{"compound": "LiIn3As2Te2", "space_group": "No. 115", "method": "HSE06", "calculated band gap [eV]": 1.14}
{"compound": "MoFe7As16", "space_group": "No. 10", "method": "r²SCAN", "volume [Å³ per atom]": 15.9}
{"compound": "TiMo2O7F2", "space_group": "No. 15", "method": "HSE06+D3", "magnetic moment [μB per atom]": 0.00}
{"compound": "Na2Sr4(O2)5", "space_group": "No. 2", "method": "r²SCAN", "density [g/cm³]": 4.10, "energy above competing phases [meV/atom]": 17, "cohesive energy [eV/atom]": 4.21}
{"compound": "Ti4GaC2", "space_group": "No. 51", "method": "r²SCAN", "formation energy [eV per atom]": -0.58}
{"compound": "BaBe2O3", "space_group": "Cmcm", "method": "r²SCAN", "magnetic moment [μB per atom]": 0.00}
{"compound": "LiCu2Se2", "space_group": "No. 113", "system": "slab: large", "method": "r²SCAN", "remark": "+0.79 eV on another face", "adsorption energy of H less that of CO by r2SCAN [eV]": 1.13}
{"compound": "Ti2Fe3Zn", "space_group": "No. 164", "method": "r²SCAN", "shear modulus [GPa]": 64, "Young's modulus [GPa]": 164}
{"compound": "Os2Ir7B (0001) surface", "space_group": "No. 187", "method": "r²SCAN", "surface energy [J/m²]": 2.22}
{"compound": "LaMn2AuTe2O12", "space_group": "C2/c", "method": "r2SCAN+U", "shear modulus [GPa]": 49, "Young's modulus [GPa]": 128}
{"compound": "ZnAl31As31Po", "space_group": "No. 160", "method": "r2SCANh", "formation energy [eV per atom]": -0.64}
{"compound": "Zr5Cd2PbB8", "space_group": "No. 156", "method": "r²SCAN", "density [g/cm³]": 7.47, "energy above competing phases [meV/atom]": 40, "cohesive energy [eV/atom]": 5.99, "states at Fermi level [per eV per atom]": 0.17}
{"compound": "1T-CrTe2", "space_group": "P-3m1", "method": "r2SCAN+rVV10", "formation energy [eV per atom]": -0.36}
{"compound": "Li2CaLuMgAlN4", "space_group": "No. 7", "method": "r²SCAN", "formation energy [eV per atom]": -1.23}
{"compound": "Li2BeSiSe4", "space_group": "No. 7", "method": "HISS", "calculated band gap by HISS [eV]": 4.06, "calculated excess of the least direct gap over the band gap by HISS [eV]": 0.22}
{"compound": "CdBeTe2", "space_group": "Pca21", "method": "r2SCAN+rVV10", "bulk modulus [GPa]": 51}
{"compound": "AgS2", "space_group": "No. 57", "method": "r2SCAN+rVV10", "magnetic moment [μB per atom]": 0.00}
{"compound": "Ti(SO4)(OH)2", "space_group": "No. 62", "method": "r²SCAN", "magnetic moment [μB per atom]": 0.00}
{"compound": "Mo5Re", "space_group": "No. 11", "method": "r²SCAN", "density [g/cm³]": 11.90, "energy above competing phases [meV/atom]": 37, "cohesive energy [eV/atom]": 5.92, "states at Fermi level [per eV per atom]": 0.74}
{"compound": "In2N2HCl (0001) surface", "space_group": "No. 164", "method": "r2SCAN+rVV10", "semilocal ionisation energy [eV]": 7.26, "semilocal electron affinity [eV]": 6.42}
{"compound": "ScNbCN", "space_group": "No. 160", "method": "r²SCAN", "magnetic moment [μB per atom]": 0.00}
{"compound": "LaNiIrGa2 (103) surface", "space_group": "No. 129", "method": "r²SCAN", "remark": "on (103), C next to Ir and La, H to Ir", "barrier to splitting gaseous CH4 in r2SCAN [eV]": 0.65, "barrier to splitting adsorbed CH4 in r2SCAN [eV]": 0.87, "transition-state energy for splitting CH4 in r2SCAN [eV]": 0.65}
{"compound": "CrNb2Mo2O14", "space_group": "No. 8", "method": "r2SCAN+rVV10", "density [g/cm³]": 4.41, "energy above competing phases [meV/atom]": 56, "cohesive energy [eV/atom]": 5.90}
{"compound": "Ba3In8Al6Si6O35F2", "space_group": "No. 5", "method": "G₀W₀@r2SCAN, before the exciton", "calculated band gap by G0W0, before the exciton [eV]": 4.30}
{"compound": "CsBSe2", "space_group": "No. 167", "method": "HSE06", "volume [Å³ per atom]": 36.2}
{"compound": "Mg2ScSbN4", "space_group": "P2/c", "method": "r2SCAN+rVV10", "bulk modulus [GPa]": 183}
{"compound": "Zr32O9N27", "space_group": "P31m", "method": "r²SCAN", "bulk modulus [GPa]": 217}
{"compound": "BiIn7Ga16N24", "space_group": "No. 6", "method": "HSE06", "magnetic moment [μB per atom]": 0.00}
{"compound": "CaY14HfON15", "space_group": "No. 51", "method": "r2SCAN+rVV10", "shear modulus [GPa]": 131, "Young's modulus [GPa]": 313}
{"compound": "CaPtSc6I12", "space_group": "No. 148", "method": "r2SCAN+rVV10", "magnetic moment [μB per atom]": 0.00}
{"compound": "Sc3SiTe2", "space_group": "C2/m", "method": "r²SCAN", "shear modulus [GPa]": 45, "Young's modulus [GPa]": 111}
{"compound": "Rb2LiCuMg2Te3Se", "space_group": "No. 1", "method": "HSE06", "calculated least direct gap [eV]": 2.86, "calculated band gap with spin-orbit coupling [eV]": 2.68}